Formula	Space group	Method	Result	experiment
LaSmSiO5	P2_1/c	r2SCAN	density 5.82 g/cm3; energy above the convex hull of competing phases 11 meV per atom	density = 6.1 g/cm³ (solid solution)
Fe18C5	P312	r2SCAN	density 7.33 g/cm3; energy above the convex hull of competing phases 159 meV per atom; atomisation energy per atom 5.15 eV per atom; DOS(EF) 0.67 per eV per atom	-